Computed values

At the r²SCAN level, the tetragonal scheelite VBiO4 (001) surface in I41/a shows a surface energy of 0.43 J/m2.